Calculated properties

* (0001)-oriented intermetallic Ag3ZnIn3 surface (space group P63/mmc, No. 194), d_slab = 8.9 Å: DFT (PBEsol) work function 4.24 eV
* calcium magnesium tungsten nitride Ca2MgWN4 (space group Pmn21, No. 31), (110) face, d_slab = 9.5 Å: HISS computed E_g^dir 3.306 eV
* intermetallic Sc2CoAl3 (space group P63/mmc, No. 194), neutral Sc vacancy, 36-atom cell, chemical potentials of the pure elements: r2SCAN+rVV10 (remark: doubtful: it includes the strain energy of another functional's geometry) formation energy E_f 2.88 eV
* strontium zinc antimonide Sr2ZnSb2 (space group Ibam, No. 72), Ge replacing Sb, 1 in every 12 substituted: optB88-vdW (remark: doubtful: it includes the strain energy of another functional's geometry) ΔE_sub 1.25 eV
* strontium lanthanum copper arsenide SrLaCu2As2 (space group P-3m1, No. 164), Sc replacing Sr, 1 in every 4 substituted: BLYP (remark: doubtful: it includes the strain energy of another functional's geometry) ΔE_sub 1.50 eV
* silver gold aluminum oxide AgAuAl2O4 (space group P-6m2, No. 187), (11-20) face, d_slab = 7.2 Å: mBEEF (remark: doubtful: it includes the strain energy of another functional's geometry) surface energy γ 1.20 J/m^2
* zirconium vanadium carbide Zr2VC (space group P63/mmc, No. 194): DFT (PBEsol) computed energy gap 0.00 eV
* (11-20)-oriented intermetallic CaSn2 surface (space group R-3m, No. 166), d_slab = 8.8 Å: DFT (PBEsol) computed energy gap 0.00 eV
* ZrCo2Al (space group Fm-3m): hybrid DFT (HSE06) computed energy gap 0.00 eV
* Li3ScB2O6 (space group P21/c, No. 14), Si replacing B, 1 in every 8 substituted: DFT-LDA total spin moment per cell 1 μB, largest atomic spin magnetic moment 0.333 μB
* palladium gold silicide Pd2AuSi4 (space group R-3m, No. 166), neutral Pd vacancy, calculated in a cell of 28 atoms: HSEsol DOS within ~0.4 eV of E_F 0.274 states/eV per atom
* intermetallic IrPt, (001) thin film, t ≈ 8 Å, outermost Ir atoms replaced with Ni: DFT (PBEsol) DOS within ~0.2 eV of E_F 1.585 states/eV per atom